First-principles data

SrSnSi3O9 [P-6c2], at 600 K by DFT-r2SCAN -> 3rd-order/2nd-order force ratio in percent for thermal displacements with classical statistics 19, percentage contribution of four-phonon processes to the scattering of heat-carrying phonons 11, percentage contribution of tunneling to thermal conductivity 28
GeSiO4 [I-4] by DFT-r2SCAN -> hole polaron binding energy (Fröhlich model) 633 meV, electron Fröhlich polaron binding energy 153 meV
CaMgSe2 [R-3m] by DFT-r2SCAN -> √⟨u_c²⟩ of Ca at 298 K 0.099 angstrom, u_rms,⊥c(Ca, 298 K) 0.094 angstrom, √⟨u_c²⟩ of Mg at 298 K 0.109 angstrom, u_rms,⊥c(Mg, 298 K) 0.111 angstrom, √⟨u_c²⟩ of Se at 298 K 0.088 angstrom, u_rms,⊥c(Se, 298 K) 0.089 angstrom
Cs5Nb2S4Br9 [Immm] by r2SCAN and r2SCAN+rVV10 -> wavenumber of the highest-lying longitudinal polar phonon 582 cm^-1